Simulation summary

- GeSSe, two-dimensional structure: PBEsol (remark: doubtful) ionisation energy 6.17 eV
- Mo2S2SeTe, two-dimensional structure: PBEsol (remark: doubtful) ionisation energy 5.68 eV
- Sb2Te3, two-dimensional structure: PBEsol+D3 ionisation energy 4.90 eV
- ordered As2S1.5Te1.5, two-dimensional structure: r2SCAN (remark: doubtful) ionisation energy 6.04 eV
- Cl2Cu, two-dimensional structure, -1.2% uniaxial strain in its plane, at right angles to a shortest lattice vector: HSE03 (remark: doubtful: this k-mesh is coarse for a metal) ionisation energy 7.79 eV
- ordered SnSe0.75Te0.25, two-dimensional structure: PBEsol ionisation energy 4.06 eV
- ordered HfSe0.75Te1.25, two-dimensional structure, -0.75% biaxial strain in its plane: r2SCAN ionisation energy 4.83 eV
- Bi2Ge2Se5, two-dimensional structure: r2SCAN ionisation energy 5.63 eV
- Sb3ScSe4Te2, two-dimensional structure, +1% uniaxial strain in its plane, at right angles to a shortest lattice vector: LAK (remark: doubtful) ionisation energy 5.80 eV
- Sn2GeSe6, sheet: r²SCAN+SOC ionisation energy 6.17 eV
- ZrSe3, sheet, +2.4% biaxial strain in its plane: r2SCAN ionisation energy 5.72 eV
- BiIO, two-dimensional structure, +0.75% biaxial strain in its plane: r2SCAN ionisation energy 6.66 eV
- Se2SnZn, two-dimensional structure, +2.4% biaxial strain in its plane: HSE06@PBE (remark: doubtful) ionisation energy 5.89 eV
- ordered GeSe0.5Te0.5, two-dimensional structure, -1.5% biaxial strain in its plane: HSE06 ionisation energy 4.33 eV
- GeBiSbSe4, sheet: sX-LDA (remark: doubtful) ionisation energy 6.17 eV
- HfS6Sn2, two-dimensional structure, on the lattice of Sn2PtS6: MS0 ionisation energy 6.93 eV